crystal & symmetry & functional & remark & mean electron mass [m_e] \\
\hline
LuInF₄ & C2/c & PBEsol & - & 0.53 \\
Sr₂HfSe₄ & Pbam & r2SCAN & - & 0.54 \\
Bi₂GaO₄F & C2/m & LDA & - & 0.42 \\
Ca₂AuO₂Br & R3̄m & r2SCAN+D3(BJ) & - & 0.56 \\
Cs₃Ta₂BiO₉ & P3̄m1 & r2SCAN & - & 0.42 \\
Na₄GaBr₅ & I4/m & PBEsol & - & 0.42 \\
KLiSnS₂ & C2/m & r2SCAN & - & 0.34 \\
Cu₂ZnBr₄ & I4̄2m & vdW-DF-cx & - & 0.25 \\
KLiSeO4 & F-43m & PBEsol & - & 0.68 \\
NaAsSe₂ & R3̄m & PBEsol & - & 0.14 \\
Mg₄Bi₂AsPO₁₂ & Amm2 & mTASK & - & 0.90 \\
KAgCaSeS & P1̄ & r2SCAN+D3(BJ) & - & 0.60 \\
ZnCd₂HgS₃Se & Pm & vdW-DF3-opt2 & doubtful: the gap is so narrow that the bands may be inverted & 0.05 \\
CdSn₂ZnO₄ & Pm & optB88-vdW & - & 0.26 \\
ScAsSSe₃ & P1 & r2SCAN & - & 0.78 \\
Mg₂SrBr₆ & P6̄2m & PBEsol & - & 0.25 \\
CdAt₂ & P4₂/nmc & rVV10 & - & 0.11 \\
Al5P4Sb & I-4 & v2-sregTM & doubtful & 0.33 \\
Cd₂HgZnTe₄ & P3m1 & PBEsol & doubtful: the gap is so narrow that the bands may be inverted & 0.03 \\
BaCdH₂O₂F₂ & Pm & mTASK & - & 0.59 \\
MgZn2Hg2Te5 & Imm2 & PBEsol & - & 0.04 \\
MgCu₂SiTe₄ & I4̄2m & mBJ & - & 0.42 \\
Cs₂SeI₄ & I4/mmm & optB88-vdW & - & 0.53 \\
BeAl₂SiN₄ & I4̄2m & LMBJ & - & 0.41 \\
KTlI2 & R3m & r2SCAN & - & 0.37 \\
K₂MgHfTe₄ & I4̄2m & r2SCAN & - & 1.03 \\
CsNbO₃ & R3m & LDA (VWN) & - & 1.70 \\
In2PbBr6 & R3 & HSE06 & - & 0.96 \\
CaSnBr₄ & C2/m & r2SCAN+rVV10 & - & 0.57 \\
AsSeI & P2₁/m & r2SCAN+D3(BJ) & - & 0.23 \\
Ba₄S₃Se & Pm3̄m & PBEsol & - & 0.42 \\
Cs2RbKCl3F & Pm & r2SCAN & - & 0.45 \\